First-principles data

Within r2SCAN+U, the (010) facet of V₂MnSrNa₂O₈ in #14 is found to have a specific surface energy of 0.7 J m-2.

The (110) facet of CaBi₂Nb₂O₉ (calcium bismuth niobium oxide) in #36 (alt. termination) was studied in r2SCAN meta-GGA (remark: perhaps lowered by a distortion), where its specific surface energy equals 0.9 J m-2.

Within r2SCAN meta-GGA, the (311) facet of LiMg₆ScO₈ (lithium magnesium scandium oxide) in #225 (remark: may be polar) is found to have a specific surface energy of 2.1 J m-2.

Within r2SCAN+D4, the (001) surface of Zr2GeAsTe2 in P-4m2 is found to have a specific surface energy of 0.1 J m-2.

The (100) surface of Ca7CdZn8O16 in Cm was studied in r2SCAN meta-GGA, where its specific surface energy equals 1.1 J m-2.

Within r2SCAN meta-GGA, the (100) facet of SrMg₃O₄ (strontium magnesium oxide) in #221 (remark: perhaps lowered by a distortion) is found to have a specific surface energy of 0.3 J m-2.

The (210) facet of CsCl-type ZnSm was studied in r2SCAN meta-GGA, where its specific surface energy equals 1.2 J m-2.

Within r2SCAN meta-GGA, the (11-26) surface of CdGa4As4Se in R3m is found to have a specific surface energy of 0.7 J m-2.